Gd₂SnO₄ (No. 11)
functional: r2SCAN+rVV10
theoretical least direct gap: 2.15 eV

BiCu(CO₃)₂ (No. 2)
functional: r2SCAN+rVV10
volume: 13.1 Å³ per atom

Lu4Cu2O7 (P21/m)
functional: DFT (r2SCAN)
energy of formation: -3.01 eV per atom

Th₂CoNi₉ (No. 71)
functional: DFT (r2SCAN)
largest atomic moment: 1.67 μB
magnetisation: 0.27 T
size of the spin polarisation at Fermi level: 48 %
lead of parallel spins over the best other order: 88 meV per magnetic atom

Y2IrSe5 (C2)
functional: r2SCAN+rVV10
volume: 22.2 Å³ per atom

BaCuCl₄ (No. 36)
functional: r2SCAN+rVV10
largest atomic moment: 0.51 μB
magnetisation: 0.00 T
lead of parallel spins over the best other order: -56 meV per magnetic atom

Sb₂O₅ (No. 15)
functional: r2SCAN+U
net moment: 0.00 μB per atom

YBiCo₂Se₅ (No. 63)
functional: r2SCAN+rVV10
largest atomic moment: 2.38 μB
magnetisation: 0.00 T
lead of parallel spins over the best other order: -54 meV per magnetic atom